Simulation summary

Task: estimate the PBEsol+DMFT result for H4FeNBr3 (P63).
Answer: largest lasting moment of a d shell in the paramagnet 3.869 μB and largest instantaneous moment of a d shell 3.887 μB

Task: estimate the PBEsol+DMFT result for Cu3Pt2Co (Pmmm).
Answer: largest lasting moment of a d shell in the paramagnet 1.339 μB, largest instantaneous moment of a d shell 1.789 μB and mass enhancement of the quasiparticles 2.415